Computed values

F/H-terminated GaN(10-10) surface, with one F atop every topmost Ga and one H atop every topmost N, recoil ejection of F from the surface, kick along the outward normal to the F atom, which has 1 F-Ga bond to the surface and is outermost, 0.99 nm² cell at 0 K, one trajectory after a recoil of 6.153 eV / r2SCAN molecular dynamics / upward displacement of the F atom at 7.09 fs 0.54 Å / upward displacement of the F atom at 15.47 fs 1.06 Å / upward displacement of the F atom at 24.47 fs 1.52 Å / upward displacement of the F atom at 37.97 fs 2.05 Å / upward displacement of the F atom at 52.97 fs 2.54 Å / upward displacement of the F atom at 69.47 fs 3.01 Å